First-principles data

Within r²SCAN+rVV10, ordered RaSe0.5S0.5 [R-3m] is found to have a m* of holes parallel to the (001) plane of 1.1 m_0 and a m_h* along c of 1.1 m_0. Within DFT (r2SCAN), AlTa2B6 [P6/mmm] is found to have a shear modulus G of 169 GPa, a tensile modulus of 422 GPa, a Poisson's ratio of 0.24, a ρ of 9.44 g cm⁻³, a bulk modulus of 271 GPa and a universal elastic anisotropy index of 0.18.